DFT results

Hf-doped In2O3 (Ia-3, 9.5×10²⁰ cm⁻³, 3.12% of In sites substituted), periodic supercell, dopant charge state q = 0, site next to 6 O, undoped r2SCAN cell parameters, site point group 2, SOC not included by r2SCAN (remark: not checked against measurements; another form is close in energy, and other methods may prefer it) -> shift of the valence band edge on doping (aligned at the host's cores) -0.043 eV, spectral weight kept by the valence band edge 93 %, share of the valence band edge on Hf 0.1 %, shift of the conduction band edge on doping (aligned at the host's cores) 0.030 eV, spectral weight kept by the conduction band edge 99 %, share of the conduction band edge on Hf 0.8 %
SiGe (F-43m) with Bi replacing 3.7% of the Si atoms (8.7×10²⁰ cm⁻³), chemically ordered alloy, periodic neutral impurities, r2SCAN lattice of the undoped host, spin-orbit coupling neglected by r2SCAN (remark: not checked against measurements) -> shift of the valence band edge on doping (aligned at the host's cores) -0.023 eV, spectral weight kept by the valence band edge 98 %, share of the valence band edge on Bi 4.0 %, shift of the conduction band edge on doping (aligned at the host's cores) -0.073 eV, spectral weight kept by the conduction band edge 93 %, share of the conduction band edge on Bi 4.3 %
heavily doped Si (Fd-3m) with Ga substituting for 0.463% of the host atoms (2.3×10²⁰ cm⁻³), neutral dopants in a periodic supercell, undoped r2SCAN lattice parameters, without SOC by TASK on r²SCAN geometries (remark: not checked against measurements) -> shift of the valence band edge on doping (aligned at the host's cores) 0.057 eV, spectral weight kept by the valence band edge 95 %, share of the valence band edge on Ga 2.4 %, shift of the conduction band edge on doping (aligned at the host's cores) 0.019 eV, spectral weight kept by the conduction band edge 99 %, share of the conduction band edge on Ga 0.3 %
heavily doped Ge (Fd-3m) with Te substituting for 1.56% of the host atoms (6.8×10²⁰ cm⁻³), periodically repeated neutral dopants, lattice constants fixed at the undoped r2SCAN values, no SOC, L-point conduction band edge by r2SCAN (remark: not checked against measurements) -> shift of the valence band edge on doping (aligned at the host's cores) -0.107 eV, spectral weight kept by the valence band edge 97 %, share of the valence band edge on Te 2.6 %, shift of the conduction band edge on doping (aligned at the host's cores) -0.116 eV, spectral weight kept by the conduction band edge 93 %, share of the conduction band edge on Te 2.6 %
Pb-doped SiGe (F-43m, 6.25% of Ge sites substituted, 1.5×10²¹ cm⁻³), chemically ordered alloy, periodic neutral impurities, r2SCAN lattice of the undoped host, spin-orbit coupling neglected by r2SCAN (remark: not checked against measurements) -> shift of the valence band edge on doping (aligned at the host's cores) 0.089 eV, spectral weight kept by the valence band edge 95 %, share of the valence band edge on Pb 6.4 %, shift of the conduction band edge on doping (aligned at the host's cores) -0.001 eV, spectral weight kept by the conduction band edge 97 %, share of the conduction band edge on Pb 4.7 %
GaN (P63mc) with Ge on 2.78% of the Ga sites (1.2×10²¹ cm⁻³), periodic array of neutral dopants, at the undoped r2SCAN lattice, no spin-orbit coupling by LAK on r²SCAN geometries (remark: not checked against measurements) -> shift of the valence band edge on doping (aligned at the host's cores) -0.044 eV, spectral weight kept by the valence band edge 96 %, share of the valence band edge on Ge 0.2 %, shift of the conduction band edge on doping (aligned at the host's cores) -0.117 eV, spectral weight kept by the conduction band edge 98 %, share of the conduction band edge on Ge 2.4 %
Si3Ge (P-4m2) with Ga on 3.12% of the Ge sites (3.8×10²⁰ cm⁻³), ordered alloy, periodic array of neutral dopants, at the undoped r2SCAN lattice, no spin-orbit coupling by TASK on r²SCAN geometries (remark: not checked against measurements) -> shift of the valence band edge on doping (aligned at the host's cores) 0.077 eV, spectral weight kept by the valence band edge 96 %, share of the valence band edge on Ga 3.1 %, shift of the conduction band edge on doping (aligned at the host's cores) 0.037 eV, spectral weight kept by the conduction band edge 99 %, share of the conduction band edge on Ga 0.8 %
zinc-blende SiC (3C, F-43m) with 6.25% Ge substitution on the C sublattice (3.0×10²¹ dopants/cm³), neutral dopants in a periodic supercell, undoped r2SCAN lattice parameters, without SOC by LAK on r²SCAN geometries (remark: not checked against measurements) -> shift of the valence band edge on doping (aligned at the host's cores) 0.702 eV, spectral weight kept by the valence band edge 55 %, share of the valence band edge on Ge 24 %
Nb-doped 2H-MoSe2 (P63/mmc) with 4.17% of Mo sites substituted (6.7×10²⁰ cm⁻³), neutral dopants periodically arranged in the layered bulk, cell fixed to the undoped r2SCAN+rVV10 one, spin-orbit interaction omitted by HSE06 on r²SCAN+rVV10 geometries (remark: not checked against measurements) -> shift of the valence band edge on doping (aligned at the host's cores) 0.103 eV, spectral weight kept by the valence band edge 97 %, share of the valence band edge on Nb 3.0 %, shift of the conduction band edge on doping (aligned at the host's cores) 0.036 eV, spectral weight kept by the conduction band edge 98 %, share of the conduction band edge on Nb 0.6 %
ZnO (P63mc) at a doping level of 2.6×10²¹ cm⁻³ (6.25% substitution of Zn by Nb), neutral dopants in a periodic supercell, undoped r2SCAN lattice parameters, without SOC by HSE06 on r²SCAN geometries (remark: not checked against measurements) -> shift of the valence band edge on doping (aligned at the host's cores) -0.032 eV, spectral weight kept by the valence band edge 73 %, share of the valence band edge on Nb 0.1 %, spin splitting of the valence band edge (minority minus majority) 0.023 eV, shift of the conduction band edge on doping (aligned at the host's cores) -0.264 eV, spectral weight kept by the conduction band edge 94 %
2H-WS2 (P63/mmc) with Nb on 3.12% of the W sites (5.7×10²⁰ cm⁻³), bulk layered crystal, periodic array of neutral dopants, at the undoped r2SCAN+rVV10 lattice, no spin-orbit coupling by HSE06 on r²SCAN+rVV10 geometries (remark: not checked against measurements) -> shift of the valence band edge on doping (aligned at the host's cores) 0.116 eV, spectral weight kept by the valence band edge 97 %, share of the valence band edge on Nb 3.2 %, shift of the conduction band edge on doping (aligned at the host's cores) 0.029 eV, spectral weight kept by the conduction band edge 98 %, share of the conduction band edge on Nb 0.8 %
InGaZnO4 (space group R3m) doped with 1.4×10²¹ cm⁻³ Lu on 11.1% of the In sites, crystalline, Ga and Zn in distinct layers, ordered neutral dopants, lattice constants fixed at pristine r2SCAN values, SOC neglected by TASK on r²SCAN geometries (remark: not checked against measurements) -> shift of the valence band edge on doping (aligned at the host's cores) -0.007 eV, spectral weight kept by the valence band edge 99 %, share of the valence band edge on Lu 0.1 %, shift of the conduction band edge on doping (aligned at the host's cores) 0.124 eV, spectral weight kept by the conduction band edge 98 %, share of the conduction band edge on Lu 1.1 %
InGaZnO4 (space group R3m) doped with 3.1×10²¹ cm⁻³ W on 25% of the Ga sites, Ga and Zn ordered into separate layers, periodic C_1h impurity centers in the neutral charge state, lattice vectors from r2SCAN before doping, SOC off by r2SCAN (remark: not checked against measurements; another form is close in energy, and other methods may prefer it; its carriers are neither clearly free nor bound) -> shift of the valence band edge on doping (aligned at the host's cores) -0.122 eV, spectral weight kept by the valence band edge 92 %, share of the valence band edge on W 1.1 %, spin splitting of the valence band edge (minority minus majority) 0.049 eV
In2O3 (Ia-3) doped on In sites at an atomic ratio Nb/(Nb + In) = 6.25% (1.9×10²¹ cm⁻³), periodic supercell, dopant charge state q = 0, site next to 6 O, undoped r2SCAN cell parameters, site point group 2, SOC not included by LAK on r²SCAN geometries (remark: not checked against measurements; another form is close in energy, and other methods may prefer it) -> shift of the valence band edge on doping (aligned at the host's cores) -0.117 eV, spectral weight kept by the valence band edge 86 %, share of the valence band edge on Nb 0.2 %, spin splitting of the valence band edge (minority minus majority) 0.018 eV, shift of the conduction band edge on doping (aligned at the host's cores) 0.107 eV, spectral weight kept by the conduction band edge 95 %
InP (F-43m) with Bi replacing 3.12% of the P atoms (6.1×10²⁰ cm⁻³), non-SOC calculation, ordered array of charge-neutral dopants, undoped r2SCAN+rVV10 cell parameters by HSE06 on r²SCAN geometries (remark: not checked against measurements) -> shift of the valence band edge on doping (aligned at the host's cores) 0.125 eV, spectral weight kept by the valence band edge 88 %, share of the valence band edge on Bi 10 %, shift of the conduction band edge on doping (aligned at the host's cores) 0.012 eV, spectral weight kept by the conduction band edge 97 %, share of the conduction band edge on Bi 0.9 %
Ge (Fd-3m) with C on 1.85% of the Ge sites (8.1×10²⁰ cm⁻³), periodic array of neutral dopants, at the undoped r2SCAN lattice, no spin-orbit coupling, conduction band edge taken at L by HSE06 on r²SCAN geometries (remark: not checked against measurements; the doped cell is a semimetal) -> shift of the valence band edge on doping (aligned at the host's cores) -0.007 eV, spectral weight kept by the valence band edge 97 %, share of the valence band edge on C 1.2 %, shift of the conduction band edge on doping (aligned at the host's cores) -0.207 eV, spectral weight kept by the conduction band edge 77 %, share of the conduction band edge on C 5.7 %